DFT results

At the PBE level, In substituting for Zn in MgZnSiO4 (I212121) (1 in 4) (remark: doubtful: the k-mesh, or the interpolation on it, may be too coarse) shows a net spin magnetisation per cell of 0.416 μ_B and a largest atomic spin magnetic moment of 0.090 μ_B.
According to PBE, the (11-20) surface of Pb4S3Se (R-3m) (4.3 Å film) has a mean nearest-neighbour (NN) spacing of 2.746 Å, a vertical distance between the film's topmost and bottommost nuclei of 2.034 Å and a closest atom–atom distance of 2.727 Å.
At the MACE-MPA-0 (machine-learned potential) level, HfO6Pb2Sn (Amm2, #38) shows an E_f of -2.13 eV atom⁻¹.
At the revPBE level, Co3Ge2Nb3Si (P-62m, #189) shows a spin polarization near the Fermi level of -2.31 % and a largest atomic spin magnetic moment of 0.430 μ_B.